Task: estimate the rev-vdW-DF2 result for CH₂CHCHCH₂/Ru(10-15).
Answer: nearest surface Ru distance from adsorbate C 2.12 Å and max. C-C bond length (adsorbate) 1.45 Å